DFT results

Calculations on aqueous [In(C5H7NO4)(H2O)3]⁺ (octahedral, singlet, ligand bound by 1 amine N and 2 carboxyl O; ligand, in any protonation state: L-glutamate) with ωB97M-V/SMD//B3LYP-D4 with 12 explicit outer waters yield a sum of IAO charges on the outer-shell water molecules of 0.37 e.

With PBEsol on HSE06 geometries, we obtain for Au_{i} in beta-silicon nitride in P63/m, hexagonal (Q = -2, S = 1/2, point group ~Cs) (remark: this charge is never the stable one) a spin population summed over all Au atoms of 0.09 electrons, a spin population summed over all N atoms of 0.38 electrons and a spin population summed over all Si atoms of 0.53 electrons.

With PBEsol ΔSCF on r2SCAN geometries, we obtain for Rh on Hf's site in monoclinic HfO2 in P21/c (charge -1, atom: O with 3 Hf at 2.14 to 2.26 Å and 1 Rh at 2.23 Å, 2.2 Å from the defect) (remark: such values missed their lab check) an O 1s XPS chemical shift vs. the equivalent site in the defect-free crystal of -0.58 eV and a ΔEB(O 1s) relative to the perfect-crystal O site average of -0.34 eV.

With RPBE, we obtain for the Σ51 (117)[1-10] symmetric tilt grain boundary in fluorite CoSi2 (remark: not checked against measurements; may include another fault beside the boundary; a lower structure may exist; may depend on the cell's size) an excess energy of the grain boundary per unit area of 0.905 J/m².

With scalar-relativistic r2SCAN, we obtain for an isolated neutral Na–Pt atom pair (energetically lowest electronic state obtained) a gap from the lowest to the next electron configuration found with the atoms 0.9 Å apart of 0.07 eV, a gap from the lowest to the next electron configuration found with the atoms 1 Å apart of 0.13 eV, a gap from the lowest to the next electron configuration found with the atoms 1.1 Å apart of 0.25 eV, a gap from the lowest to the next electron configuration found with the atoms 1.2 Å apart of 0.66 eV, a gap from the lowest to the next electron configuration found with the atoms 1.8 Å apart of 0.52 eV and a gap from the lowest to the next electron configuration found with the atoms 2 Å apart of 0.12 eV.

With B2GP-PLYP-D3(BJ)//ωB97X-D3(BJ), we obtain for the electron-induced fragmentation of gas-phase ReBr into Br⁺, a neutral rhenium atom and 2 outgoing electrons (remark: not checked against measurements; includes a large, rough spin-orbit shift; a ground state's spin is unsure) a thermochemical threshold at 0 K of 14.19 eV.

Calculations on benzotriazole adsorbed on bare α-Al2O3(0001) (coverage 0.73 per nm², intact) with RPBE-D3//r2SCAN+rVV10 yield an E_ads (negative for stable adsorption) of -1.88 eV.

With DFT (r2SCAN), we obtain for 4H-SiC (P63mc) with Bi on 6.25% of the C sites (3.0×10²¹ cm⁻³) (periodic array of neutral dopants, site beside 4 Si (hexagonal), at the undoped r2SCAN lattice, site symmetry 3m, no spin-orbit coupling) (remark: not checked against measurements; another form is close in energy, and other methods may prefer it; the valence band edge is ill-defined) a computed mean energy of the minority-spin Bi p level in the gap (above the valence band edge) of 0.52 eV, a computed bottom of the minority-spin Bi p level in the gap (above the valence band edge) of -0.030 eV, a computed top of the minority-spin Bi p level in the gap (above the valence band edge) of 1.08 eV, a filling of the minority-spin Bi p level in the gap of 100 % and a share on Bi of the minority-spin Bi p level in the gap of 35 %.

Calculations on the reaction PH3(g) → PH2* + H* (dissociative adsorption; PH2 goes to the Si atom and H to the Sn atom) at the two atoms of one dimer (bare Si and bare Sn) on clean (001) surface of silicon with 2×1 periodicity (lateral cell area of 2.36 nm²) with transition-state theory on RPBE//r2SCAN+rVV10 (remark: r2SCAN+rVV10 missed its lab check on barriers) yield a log10[k(800 °C)/s⁻¹], starting from the adsorbed state of 7.8 and a log10[k(1000 °C)/s⁻¹], starting from the adsorbed state of 8.5.

With DFT (r2SCAN), we obtain for O at the Σ5 (210)[001] symmetric tilt grain boundary in bcc Mo (one solute atom per 0.89 nm²) (remark: only its sign was checked against measurements) a ΔW_sep per solute atom (Rice-Wang), as-cleaved solute site, negative for embrittlement of -1.52 eV and a change in work of separation per unit area (solute left in its as-cleaved position) of -0.27 J/m².

With rev-vdW-DF2, we obtain for the band of the Si-N stretch of NH2 bonded to Si (mixed with the motion of the slab's own bonds; 7 modes per cell) on α-cristobalite SiO2(101) surface with 4.9 NH2/nm² (A_cell = 1.6 nm²) (remark: one of several forms of this termination) an average length of the stretching bonds of 1.719 angstrom.

Calculations on polar orthorhombic (Pca21) Hf0.5Zr0.5O2 with Ge on 3.12% of the cation sites (σ = 0, Zr16Hf15GeO64 SQS (one configuration), homogeneous P reversal through P4_2/nmc) with r2SCAN+rVV10 yield a saddle-point volume per cation site of 33.57 Å^3 and a computed VBM–CBM gap (at the transition state) of 4.8 eV.

With r2SCAN+rVV10, we obtain for the etch step F2(g) → F (on a further Si and a further Si) + F (on the site's own Si), with the surface's Si-Si parted (the first reaction of F2 near the Si-Si back bond of (*Si)2SiF2; once the site has reacted with 1 F2) on Si(100)-(2×1) slab fully F-capped at the dimers, one F per dimer atom (A = 1.18 nm² per surface cell) a zero-point energy contribution to the adsorption energy prior to reaction of 0.02 eV and a change in zero-point energy from the separated reactants to the product of 0.05 eV.

Calculations on Cr on Ge's site in cristobalite-like GeSe2 in I-42d with hybrid DFT (HSE06) yield a nearest-neighbor Cr-Se distance (charge state -2) of 2.50 angstrom and a Cr dopant offset from the lattice site at q = -2 of 0.04 angstrom.

With optB88-vdW//rev-vdW-DF2, we obtain for the reaction CH3C(CH2)N* + O* → CH3C(CH)N* + OH* on W(110) (remark: not checked against measurements) a reaction energy for separately adsorbed reactants and products of 0.73 eV.

With rev-vdW-DF2, we obtain for MoCp2 adsorbed on Si-terminated tetragonal MoSi2(112) a total net Bader charge summed over the adsorbate atoms of -0.70 e, a ΔΦ (after minus before adsorption) at one adsorbate per 1.65 nm² of -0.44 eV and a wavenumber of the stiffest harmonic adsorbate mode of 3144 cm-1.

With ωB97X-D3(BJ), we obtain for the transition state of the gas-phase reaction Al(CH3CH(CH3)O)(CH3)2 + Si(NH2)(OSiH3)3 → Al(NHSi(OSiH3)3)(CH3CH(CH3)O)(CH3) + CH4 (singlet path; second reactant: a molecular model of an amino group on oxide; surface modeled: silicon oxynitride) an imag. freq. (abs. value) of 1514 cm-1, a r(Al–H) for the extra bond linking the two reactants of 1.78 angstrom, a Mayer bond index of the additional Al–H bond joining the two reactants of 0.22 and a Hirshfeld charge of the first reactant fragment of 0.05 e.

With ωB97M-V//PBE0-D3(BJ), we obtain for gaseous MnCp(CO)2(PMe3) a multiplicity (2S + 1) of the ground state of 1.

Calculations on the gas-phase reaction Ga(iPrCp) → Ga + iPrCp with a collision-limit estimate on PBE0-D3(BJ) (remark: not checked against measurements) yield a log10(k∞,max/s⁻¹) at 200 °C of -20.2, a log10(k∞,max/s⁻¹) at 300 °C of -13.7 and a log10(k∞,max/s⁻¹) at 400 °C of -9.1.

Calculations on gaseous CH2BrI⁻ (doublet, in loosely held pieces, anion of: bromoiodomethane) with ωB97X-D3(BJ) yield a zero-point energy of 0.621 eV and a maximum harmonic vibrational wavenumber of 3364 cm-1.

With HSE06 on r2SCAN geometries, we obtain for an O atom (bonded to 4 In; 2.71 Å from the defect) at an O vacancy holding two H (charge 0; as two H on metals; the missing O was bonded to 4 In; nearest metals In at 1.8 Å, In at 2.4 Å, In at 2.5 Å, In at 3.1 Å and In at 3.7 Å) in amorphous In2O3 (remark: such values missed their lab check; a learned potential made the glass) a ¹⁷O NMR quadrupolar coupling parameter C_Q of 3.07 MHz.

With r2SCAN+rVV10 with HSE06 band edges, we obtain for interstitial W in 3R-MoS2 in R3m (remark: a lower state may be missing; such peaks were too low in GaN) a luminescence peak if a centre of charge +2 captures an electron radiatively of 0.80 eV.

With r2SCAN+rVV10, we obtain for the reaction Si-O + NH3 → Si-NH2 + H-O of one molecule with one Si-O bond in a-Si2N2O (one site picked for a low-lying TS, d(Si–O) = 1.63 Å, ∠Si–O–Si = 122°, attacked Si bound to 3 O + 1 N, leaving O to 2 Si) (remark: this method missed its lab check on reaction energies; a learned potential made the glass; the attacked bond doesn't fully break) a reaction energy ΔE referenced to the isolated molecule and the bare glass, negative if favorable of 0.00 eV.

Calculations on the reaction Ti(NH2)F* → Ti(HF)(NH)* on N/Ti-terminated TiN(100) with harmonic transition-state theory on r2SCAN+rVV10//rev-vdW-DF2 (remark: the same calculation in rev-vdW-DF2 missed its lab check on barriers; probably too high; only an estimate, as no saddle converged; a reactant or product has no intact minimum) yield a log10 of the forward rate coefficient in s⁻¹ at 200 °C of -18.1, a log10 of the forward rate coefficient in s⁻¹ at 300 °C of -12.3 and a log10 of the forward rate coefficient in s⁻¹ at 400 °C of -8.2.

Calculations on the gas-phase reaction Sr(C5Me5)2 + NH3 → Sr(C5Me5)(NH2) + C5Me5H with ωB97M-V//PBE0-D3(BJ) (remark: not checked against measurements) yield an enthalpy change of the reaction at 298 K of 130.0 kJ mol⁻¹, a reaction free energy at 298 K and 1 bar of 112 kJ mol⁻¹, a reaction free energy at 500 K and 1 bar of 98 kJ mol⁻¹ and a reaction free energy at 700 K and 1 bar of 83 kJ mol⁻¹.

Calculations on Si-N bond breaking by aqueous NH4⁺/HF2⁻ etchant in the Si nitride model cluster Si(NH2)2F-NHSiH3 (3 additional explicit water molecules, 1 M preassociated etchant, associative pathway) with PBE0-D3(BJ)/SMD//B3LYP-D4 (remark: this method missed its lab check; the change with temperature is unreliable; probably overstates the barrier, as another protonated group would leave first; another path, with a much lower barrier, may be taken instead; ωB97M-V's Si-N barriers are far below those from measured etch rates) yield a common logarithm of the transition-state theory (TST) rate per bond per second with 1 molar pre-associated etchant at 80 °C of 4.6.

Calculations on the first transition state in the aqueous cleavage of the Ga-O bond of GaF2(H2O)-OGa(OH)2(H2O) (a cluster model of Ga2O3) by HCl (3 further explicit waters, etchant at 1 mol/L, its parts already together, a path on which the metal first binds the new group; at this point: Ga-Cl forms) with ωB97M-V/SMD//B3LYP-D4 yield a WBI of the Ga–O bond to the leaving group of 0.48, an intrinsic atomic orbital (IAO) charge on the Ga center of 1.38 e, a leaving-oxygen IAO charge of -0.81 e and a bond order (Wiberg) of the nascent Ga–Cl bond of 0.26.

Calculations on TiO2 (anatase, 8 f.u.) with La on 1 of the Ti sites and 1 Li in interstitial positions (stress-free P1 structure, lowest-energy arrangement identified, parent anatase axes, a ≤ b) with DFT (PBEsol) (remark: the same calculation in PBEsol on the r2SCAN+rVV10 structure missed its lab check) yield an electronic dielectric constant along a of 5.87, a high-frequency dielectric constant along b of 5.80 and an electronic (ion-clamped) permittivity along c of 5.49.

Calculations on bcc tantalum metal (relaxed using the r2SCAN functional) with HSE06 + Boltzmann transport with a constant mean free path (remark: the same calculation in r2SCAN missed its lab check) yield a Hall carrier density at 295 K from the absolute value of the average Hall coefficient of 6.58 ×10²² cm⁻³ and a μH/λ at 295 K (mean free path λ in nm) of 2.12 cm2/V·s.

With ωB97M-V/SMD//B3LYP-D4, we obtain for the aqueous cleavage of the Si-H bond of Si(SiH3)(SnH3)(OH)-H (a cluster model of SiGeSn) by OH⁻ (3 further explicit waters, etchant at 1 mol/L, an alternative to the lowest path found, associative path) (remark: this method missed its lab check) an activation free energy at 25 °C (largest rise from the reactants or any earlier minimum) of 61.1 kJ mol⁻¹.

Calculations on gaseous Hf(SiCl(OSiH3)2)Cl3 with ωB97X-D3(BJ) yield an electric dipole moment of 0.68 D.

With DFT (LDA), we obtain for the tetragonal P42/nmc phase of HfO2 with 3.12% of the O sublattice left vacant without charge compensation (Hf32O62 cell, energetically most favorable orientation of this phase when held to the polar phase's (111) plane at -2% equibiaxial strain) (remark: the same calculation in r2SCAN+rVV10 missed its lab check; the tetragonal cell is distorted, and is tetragonal only on average) an average clamped static dielectric constant of 22.3, a clamped static out-of-plane κ for a fourfold axis about 55° to the film normal of 19.2, a smallest principal value of εr^S (static) of 16.6, an intermediate principal static κ at fixed strain of 21.8 and an ε_max^S (static, largest principal value) of 28.6.